{"formula": "surface reaction BF* + H* → HF* + B* on the Ru(0001) surface", "xc": "harmonic transition-state theory on optB88-vdW//rev-vdW-DF2", "remark": "the same calculation in rev-vdW-DF2 missed its lab check on barriers", "lg(kf/s⁻¹) at 200 °C, site-normalised, unit coverages": -13.2, "lg(kf/s⁻¹) at 300 °C, site-normalised, unit coverages": -8.6, "lg(kf/s⁻¹) at 400 °C, site-normalised, unit coverages": -5.3, "log10 of the reverse rate constant in s⁻¹ at 300 °C, per site at unit coverages": 9.2}